First-principles data

- [Sn(H3SiO4)2(H2O)2](aq), seesaw, singlet, ligand bound by 2 O, protonated at O ×6; ligand, in any protonation state: silicate: B3LYP-D4/C-PCM with 12 explicit outer waters avg. d(Sn–O_ligand) 2.120 Å, mean Sn–O(aqua) distance 2.599 Å, count of donated hydrogen bonds to outer-sphere water 7, count of accepted hydrogen bonds from outer-sphere water 5